Calculated properties

Task: estimate the harmonic transition-state theory on r²SCAN+rVV10//rev-vdW-DF2 result for the reaction Mo(N(CH3)2)4* → Mo(N(CH3)2)3* + N(CH3)2* on Si-terminated tetragonal MoSi2(112) precovered with 6.1 Cl per nm² (1.65 nm² cell) (remark: the same calculation in rev-vdW-DF2 missed its lab check on clean surfaces' barriers; the surface itself rearranges; includes a transfer of charge that depends on the cell, and is probably overstated; the layer rearranges into a higher form than its reference, and a lower one may exist; the search may have missed a lower arrangement of the layer; may include a further rebuilding of the surface; may be too fast, as any rise to the separated fragments isn't counted).
Answer: log10 of the forward rate constant in s⁻¹ (200 °C) -13.2, log10 of the forward rate constant in s⁻¹ (300 °C) -9.7 and log10 of the forward rate constant in s⁻¹ (400 °C) -7.2

Task: estimate the hybrid DFT (HSE06) result for interstitial H near the interfaces of SiO2 on 4H-SiC(0001) and (000-1) (4.1 Å into the amorphous SiO2 from interface 2, the C face, (000-1), of 4H-SiC against SiO2, bonded to 1 O at charge +1, bonded to 1 Si at charge -1) (remark: one site in one model; a metastable level; this method missed its lab check).
Answer: transition level above valence band of 4H-SiC (+1/0) 3.09 eV, transition level below conduction band of 4H-SiC (+1/0) 0.04 eV, transition level above valence band of amorphous SiO2 (+1/0) 5.29 eV, transition level below conduction band of amorphous SiO2 (+1/0) 2.18 eV, transition level above valence band of 4H-SiC (0/-1) 2.16 eV and transition level below conduction band of 4H-SiC (0/-1) 0.97 eV

Task: estimate the RPBE//rev-vdW-DF2 result for the reaction Ti(CH3CH(CH3)O)3* → Ti(CH3CH(CH3)O)2* + CH3CH(CH3)O* on N/Ti-terminated TiN(100) (remark: this method puts whole depositions too far uphill).
Answer: reaction energy (each species adsorbed separately) 0.86 eV

Task: estimate the r²SCAN+rVV10 result for the reaction O-H* + SiMe3(NMe2) → O-SiMe3* + HNMe2 (SiMe3(NMe2) = (dimethylamino)trimethylsilane) on β-Si3N4(0001) with 6.0 OH/nm² and 6.0 NH/nm² (1.50 nm² cell) (remark: the saddle covers only part of the step; the slab has a lower form).
Answer: Bader charge of the reacting O atom at the transition state -1.68 e, Bader charge of the reacting H atom at the transition state 0.39 e, Bader charge of the reacting Si atom at the transition state 3.01 e and Bader charge of the reacting N atom at the transition state -1.16 e

Q: What does ωB97X-D3(BJ) give for gaseous CoCp(C2H4)2⁻ (doublet, anion of: (cyclopentadienyl)bis(ethylene)cobalt)?
A: The zero-point energy is 5.107 eV.

Q: What does r²SCAN-D4/SMD//B3LYP-D4 give for the reaction of HCl with SiH2(GeH3)–GeH3 (model compound for SiGe) that cleaves the Si–Ge linkage in aqueous solution (3 further explicit waters, etchant at 1 mol/L, its parts already together, direct path with no adduct) (remark: this method missed its lab check; rough, as its top isn't a saddle; ωB97M-V's barriers for Ge and SiGe are far above those from measured etch rates)?
A: The Gibbs energy barrier at 25 °C (largest rise from the reactants or any minimum reached first) is 118.8 kJ/mol and the log10 of the Eyring rate per bond in s⁻¹ (25 °C, 1 mol/L of preassociated etchant) is -8.0.

Q: What does CCSD(T)//ωB97X-D3(BJ) give for the gas-phase dissociative electron attachment e⁻ + SiEt(OMe)2 → SiEt(OMe)⁻ + OCH3 (remark: not checked against measurements)?
A: The thermochemical threshold energy at 0 K is 3.18 eV.

Task: estimate the hybrid DFT (HSE06) result for Si on Mo's site in 3R-MoS2 (space group R3m).
Answer: zero phonon line (electron capture at charge -1) 0.74 eV, relaxation energy (electron capture at charge -1) 0.07 eV, emission peak if radiative (electron capture at charge -1) 0.67 eV and emission width at 300 K (electron capture at charge -1) 0.14 eV

Q: What does a collision-limit estimate on PBE0-D3(BJ) give for the gas-phase reaction YCl3(OH2) → YCl3 + H2O (remark: not checked against measurements)?
A: The log10 of an upper bound on the high-pressure rate constant in s⁻¹ (200 °C) is 4.0, the log10 of an upper bound on the high-pressure rate constant in s⁻¹ (300 °C) is 6.1 and the log10 of an upper bound on the high-pressure rate constant in s⁻¹ (400 °C) is 7.6.

Q: What does DFT (r2SCAN) give for an O atom (bonded to 2 In, 1 Ga and 1 Zn; 3.39 Å from the defect) at interstitial H (charge +1; as a hydroxyl; nearest metals In at 2.5 Å, In at 2.7 Å, In at 2.7 Å, Ga at 2.7 Å and Ga at 2.8 Å) in InGaZnO4 in the amorphous phase (remark: not checked against measurements; a learned potential made the glass; without the cell's charged background, about 0.2 eV higher per unit of positive charge; with the core hole its sign may differ)?
A: The initial-state O 1s binding-energy shift (relative to its element's mean in the defect-free film) is 0.00 eV and the initial-state O 1s binding-energy shift (relative to the same atom without the defect) is 0.07 eV.

Task: estimate the scalar-relativistic Hartree-Fock result for an isolated Mg⁰–Bi⁰ atom pair (lowest electronic state found, relative to the separate atoms) (remark: not checked against measurements).
Answer: interaction energy (0.25 Å apart) 9428.6 eV, interaction energy (0.3 Å apart) 6074.4 eV, interaction energy (0.35 Å apart) 4114.1 eV, interaction energy (0.4 Å apart) 2887.5 eV, interaction energy (0.45 Å apart) 2071.3 eV and interaction energy (0.5 Å apart) 1512.9 eV

Q: What does RPBE give for Ga solute at the Σ5(210)[001] STGB in fcc Al (one solute atom per 0.89 nm²) (remark: the same calculation in r2SCAN missed its lab check)?
A: The segregation energy from a substitutional site in bulk Al (negative if bound) (most stable site) is -0.20 eV.

Task: estimate the r²SCAN+rVV10 result for a shorted capacitor of polar (Pca21) Hf0.5Zr0.5O2 (001) between W(110) electrodes (8 cation planes thick, ordered alloy, bcc W strained to fit the film, abrupt single-domain model, polarization counted from cubic fluorite, with 1 O removed for each outermost cation at its top interface, polarized away from the top interface, planes counted from the interface that the polarization points away from) (remark: not checked against measurements).
Answer: density of states at the Fermi level in cation plane 7 0.0075 per eV per cation and density of states at the Fermi level in cation plane 8 0.19 per eV per cation

Task: estimate the PBE0-D3(BJ)//ωB97X-D3(BJ) result for the gas-phase ion-pair formation e⁻ + tBuCOOH → CH3C(CH2)(CH3)C(O)OH⁺ (rearranged) + H⁻ + e⁻ (parent molecule: pivalic acid) (remark: not checked against measurements).
Answer: thermochemical threshold energy at 0 K 10.24 eV

Q: What does PBEsol ΔSCF on r²SCAN+rVV10 geometries give for a surface Ge atom (bonded to H and 2 Ge, and to Al of the adsorbate; 0.2 Å above the adsorbate-free surface's top heavy atom) beside reacted AlMe2(OiPr) (inserted into a surface Ge-Si bond) on (100)-oriented Si0.5Ge0.5 in the 2×1 dimer reconstruction with one chemisorbed H at every dimer atom (coverage 0.82 per nm²) (remark: its lab check passed, but had no case like this; one random arrangement of the alloy; a 3p hole stands in for the 3d one; other products may be lower)?
A: The core-level Ge 3d5/2 binding energy (from the vacuum level of the adsorbate-free surface, calibrated to one measured line) is 33.43 eV and the core-level Ge 3d5/2 binding-energy shift (relative to the substrate's own line) is -0.25 eV.

Task: estimate the transition-state theory on r²SCAN+rVV10 result for the reaction O-SiMe3* + SiH2Cl2 → O-SiH2Cl* + SiMe3Cl (inhibitor's displacement; following O-H* + SiMe3(NMe2) → O-SiMe3* + HNMe2; the grafted Si is bonded to one O of the surface) on low-cristobalite SiO2(101) with 4.9 single silanol groups per square nanometre (1.63 nm² cell) (remark: not checked against measurements).
Answer: log10 of the rate of crossing the barrier in s⁻¹ (from the gas at 1 Torr, per free site, 100 °C) -25.6, log10 of the rate of crossing the barrier in s⁻¹ (from the gas at 1 Torr, per free site, 200 °C) -20.3, log10 of the rate of crossing the barrier in s⁻¹ (from the gas at 1 Torr, per free site, 300 °C) -16.9, log10 of the rate of crossing the barrier in s⁻¹ (from the gas at 1 Torr, per free site, 400 °C) -14.4, log10 of the rate constant of crossing the barrier in s⁻¹ (from the adsorbed state, 100 °C) -19.3 and log10 of the rate constant of crossing the barrier in s⁻¹ (from the adsorbed state, 200 °C) -13.0